Calculated properties

| formula | system | functional | remark | ⁶⁷Zn quadrupolar coupling constant C_Q [MHz] |
|---|---|---|---|---|
| amorphous InGaZnO4 | Zn atom (bonded to 4 O and 1 H; to 4 O without the defect; 1.82 Å from the defect) at interstitial H (charge -1; as H on metal; nearest metals Zn at 1.7 Å, Zn at 1.8 Å, Ga at 3.0 Å, Ga at 3.0 Å and Zn at 3.2 Å) | LAK on r2SCAN geometries | such values missed their lab check; a learned potential made the glass; usually not the lowest form at this charge | 13.4 |
| amorphous In-Ga-Zn oxide (In:Ga:Zn = 3:2:1) | Zn atom (bonded to 4 O at 1.94 to 2.01 Å), defect-free, quenched sample 2 | r2SCAN with semicore states | such values missed their lab check; a learned potential made the glass | -17.0 |